Formula; Symmetry; Method; Remark; Result
In(TeO3)Cl; P21/c, #14; r2SCAN+rVV10; -; "mean Bader basin volume (In) 12.0 Å³; mean Bader basin volume (Te) 17.2 Å³; mean Bader basin volume (Cl) 28.7 Å³; mean Bader basin volume (O) 13.4 Å³"
Cu2ZrTe2Se; C2/m, #12; HSE06 hybrid DFT; -; "theoretical least direct gap 0.90 eV; theoretical band gap with spin-orbit coupling 0.59 eV; theoretical least direct gap with spin-orbit coupling 0.82 eV"
LaBeThN3; P21/m; r2SCAN meta-GGA; -; "electrons per atom (filled shells, Th 5f) 0.7; band centre from the valence band top (filled shells, Th 5f) -1.40 eV; electrons per atom (filled shells, N 2p) 4.0; band centre from the valence band top (filled shells, N 2p) -1.88 eV"
C8H5NO2; P-1, #2; r2SCAN+rVV10; -; formation energy -0.12 eV per atom
CaLa12Co6; Im-3, #204; r2SCAN meta-GGA; -; mean spins within spheres (Co) 0.82 μB
VO2F; P212121, #19; r2SCAN meta-GGA; -; distance to the next valence band 0.00 eV
C12H14ClNO2S; P-1; r2SCAN+rVV10; -; "energy above hull 219 meV/atom; cohesive energy 4.71 eV/atom; density 1.46 g/cm³"
Zr2ZnAl3; R-3m, #166; r2SCAN meta-GGA; -; resistivity times mean free path along worst axis 26.7 ×10⁻¹⁶ Ω m²
Tb2Ni3Si5; Ibam; r2SCAN meta-GGA; -; formation energy -0.82 eV per atom
Y6AgGa2; Immm, #71; r2SCAN meta-GGA; -; "elastic constant (C11) 98.2 GPa; elastic constant (C12) 37.8 GPa; elastic constant (C13) 28.8 GPa; elastic constant (C22) 96.2 GPa; elastic constant (C23) 34.4 GPa; elastic constant (C33) 106 GPa"
Ag2CuBrCl2; Cmc21, #36; r2SCAN+rVV10; -; "mean Bader basin volume (Ag) 20.4 Å³; mean Bader basin volume (Cu) 13.2 Å³; mean Bader basin volume (Br) 29.0 Å³; mean Bader basin volume (Cl) 26.3 Å³"
NdMn2Ge2; I4/mmm, #139; r2SCAN meta-GGA; -; states at the Fermi level 0.45 per eV per atom
CH3ClN4O4; P21/c; r2SCAN+rVV10; -; "electron mass (along a) 12 m_e; electron mass (along b) 25 m_e"
C12H14MnN4O14; P-1; r2SCAN+U+rVV10; -; formation energy -0.56 eV per atom
SrCa2SnTe4; P2/m, #10; r2SCAN+rVV10; -; "mean Bader basin volume (Sr) 20.0 Å³; mean Bader basin volume (Ca) 15.0 Å³; mean Bader basin volume (Sn) 26.3 Å³; mean Bader basin volume (Te) 47.8 Å³"
Sc3TiNi8; R3m, #160; r2SCAN meta-GGA; metallic, and in good metals electrons carry most of the heat; "bulk over shear modulus 2.11; longitudinal sound speed 6.27 km/s; transverse sound speed 3.38 km/s; mean sound speed 3.77 km/s; Debye temperature 476 K; minimum lattice thermal conductivity 1.3 W/(m K)"
Pd4Pt; R-3m, #166; r2SCAN meta-GGA; -; "permittivity at 633 nm (ε1) -19; permittivity at 633 nm (ε2) 19"
MgFeP2O7; P-1; r2SCAN+U; -; bulk modulus 114 GPa
MgPd5As2; C2/m, #12; r2SCAN meta-GGA; -; formation energy -0.40 eV per atom
Sr2MnHfSe5; Cmc21; HSE06 hybrid DFT; -; theoretical band gap 1.42 eV
PtSnSb; P21/c, #14; r2SCAN meta-GGA; -; "colour CIELAB (L*) 77; colour CIELAB (a*) -1; colour CIELAB (b*) -5; colour CIELAB (C*) 5"
YMgAg6; C2/m, #12; r2SCAN meta-GGA; -; "plasma frequency 5.07 eV; rms Fermi velocity 6.77 ×10⁵ m/s; resistivity times mean free path 13.9 ×10⁻¹⁶ Ω m²; lowest plasma frequency 4.51 eV; highest plasma frequency 5.37 eV; resistivity times mean free path along best axis 12.6 ×10⁻¹⁶ Ω m²"
La4ZrP5; I4, #79; r2SCAN+rVV10; -; "mean Bader charge (La) 1.65 e; mean Bader charge (Zr) 1.87 e; mean Bader charge (P) -1.70 e"
Sn3S; Pmm2, #25; r2SCAN+rVV10; -; "reflectance (450 nm) 59 %; reflectance (550 nm) 56 %; reflectance (633 nm) 59 %; reflectance (650 nm) 60 %"